Calculated properties

We ran PBEsol + harmonic transition-state theory on rescaled r²SCAN geometries and vibrations on migration of the I interstitial in Cu in Fm-3m (at the energy minimum I displaces one Cu atom and sits on its lattice site) (remark: not checked against measurements; the small cell strains the interstitial, raising its energy; the small cell strains the saddle, raising its energy; most of the impurity would be trapped at vacancies, so a measured diffusivity would be lower) and found that its log10 of the diffusivity in m²/s (100 °C) is -21.7, its log10 of the diffusivity in m²/s (400 °C) is -15.4, its log10 of the diffusivity in m²/s (800 °C) is -12.4, its activation energy of diffusion (Arrhenius slope at 400 °C) is 1.05 eV and its log10 of the diffusion prefactor D0 in m²/s (400 °C) is -7.5. We ran rev-vdW-DF2 on the reaction Ir(CO)3* + AlH3Cl* → IrH(CO)3* + AlH2Cl* on the Al/Ir-terminated IrAl(110) surface (remark: this method puts whole depositions too far uphill; a bond is so stretched that an adsorbate may be little more than its pieces) and found that its reaction energy (each species adsorbed separately) is -0.02 eV. We ran RPBE//PBE0-D3(BJ) on the gas-phase reaction Mo2O2Cl8 → 2 MoOCl4 (remark: not checked against measurements) and found that its dissociation enthalpy at 298 K is -32.1 kJ/mol. We ran r²SCAN+rVV10 on the P21/c monoclinic phase of ZrO2 with Y dopants on 12.5% of cation sites and Nb co-dopants on 12.5% (zero stress, one Zr24Y4Nb4O64 special quasirandom structure (SQS)) and found that its mean Born effective charge of Y is 3.96 e, its mean Born effective charge of Zr is 5.34 e, its mean Born effective charge of Nb is 6.30 e and its mean Born effective charge of O is -2.64 e. When the silicon nitride wet-etch step in which aqueous H3O⁺ breaks the Si-N bond of the model cluster Si(NH2)3-NHSiF3 by acid hydrolysis (associative attack at 1 molar etchant, with 3 more water molecules included explicitly) is calculated with r²SCAN-D4/SMD//B3LYP-D4 (remark: this method missed its lab check), the Gibbs energy of the reactant complex relative to the separated reactants (25 °C) is -18.2 kJ/mol, the Gibbs energy of the first intermediate relative to the separated reactants (adduct, 25 °C) is -27.6 kJ/mol, the Gibbs energy of the second transition state relative to the separated reactants (3 H transfers, 25 °C) is -21.3 kJ/mol, the Gibbs energy of the second intermediate relative to the separated reactants (adduct, 25 °C) is -73.3 kJ/mol, the Gibbs energy of the third transition state relative to the separated reactants (Si-O forms, 25 °C) is -23.3 kJ/mol and the Gibbs energy of the third intermediate relative to the separated reactants (adduct, 25 °C) is -39.3 kJ/mol. When a free-standing HfO2 slab (parent phase: polar orthorhombic Pca21, orientation: (001), cation layers: 6) (in-plane lattice biaxially strained by +1.5%, c is the polar axis, negative face decorated with H⁺ and positive face with OH⁻, each at 1 per 27 Å²) is calculated with HSE06 on r²SCAN+rVV10 geometries (remark: this method missed its lab check; sensitive to the arrangement of H; the k-mesh can miss a band edge), the ionisation energy (from the bulk band edge, polarization's positive face) is 7.66 eV and the ionisation energy (from the bulk band edge, polarization's negative face) is 7.31 eV. We ran r²SCAN ΔSCF on r²SCAN+rVV10 geometries on a surface Si atom (bonded to F and 2 Si, and to C of the adsorbate; 1.4 Å below the adsorbate-free surface's top heavy atom; one of 2 alike) beside reacted CO (inserted into a surface Si-Si bond) on Si(100)-(2×1), with one F on each dimer atom (coverage 0.85 per nm²) (remark: other products may be lower) and found that its core-level Si 2p3/2 binding energy (from the vacuum level of the adsorbate-free surface, calibrated to one measured line) is 106.70 eV, its core-level Si 2p3/2 binding-energy shift (relative to the substrate's own line) is 1.16 eV, its initial-state part of the Si 2p3/2 shift (relative to the substrate's own line) is 0.60 eV and its final-state (screening) part of the Si 2p3/2 shift (relative to the substrate's own line) is 0.56 eV. When Ir(EtCp)(cod) adsorbed on Ir(111) precovered with 0.6 (EtCp) per nm² (1.61 nm² cell, cod: 1,5-cyclooctadiene) is calculated with rev-vdW-DF2 (remark: this method missed its lab check on clean surfaces), the adsorption energy (negative if bound) is -1.25 eV. When the reaction Rh(acac)3(g) + 3/2 CH3OH(g) → Rh(s) + 3 Hacac(g) + 3/2 HCHO(g) (Hacac: acetylacetone (enol), acac: acetylacetonate) is calculated with rev-vdW-DF2 (remark: this method missed its lab check, putting depositions too far uphill), the electronic reaction energy is 0.92 eV, the reaction free energy with each gas at 1 bar (200 °C) is -1.08 eV, the reaction free energy with each gas at 1 bar (300 °C) is -1.44 eV and the reaction free energy with each gas at 1 bar (400 °C) is -1.79 eV. When the Ge_Al defect in B3 AlP (q = +1, no scattering by free electrons or holes) is calculated with HSE06 (partly with r²SCAN force constants) + T-matrix and Boltzmann transport (remark: the same calculation in r2SCAN missed its lab check on dopants that give free carriers; the defect's scattering is probably a little low), the lattice thermal conductivity at 300 K (1e17 defects/cm³) is 105 W/(m K), the lattice thermal conductivity at 300 K (1e18 defects/cm³) is 104 W/(m K), the lattice thermal conductivity at 300 K (1e19 defects/cm³) is 97.4 W/(m K), the lattice thermal conductivity at 300 K (1e20 defects/cm³) is 64.9 W/(m K) and the lattice thermal conductivity at 300 K (1e21 defects/cm³) is 25.6 W/(m K). When interstitial O in amorphous In-Ga-Zn oxide (In:Ga:Zn = 2:3:1) (at a site where it rests at charge 0 as a peroxide ion, with O bonded to In at 2.10 Å, In at 2.13 Å, and O bonded to Ga at 1.91 Å, In at 2.33 Å) is calculated with HSE06 (relaxed in HSE06) (remark: a learned potential made the glass; not checked against measurements, and a related check on crystals missed; one site in one model; a lower form of another sort isn't counted), the effective correlation energy U is -0.87 eV. When an In atom (bonded to 6 O at 2.07 to 2.33 Å) in non-crystalline In–Ga–Zn oxide with [In]:[Ga]:[Zn] = 1:1:4 (quenched structure 4, no defects) is calculated with r²SCAN with semicore states (remark: such values missed their lab check, which had only other elements; a learned potential made the glass), the quadrupole coupling C_Q of ¹¹⁵In is 100 MHz.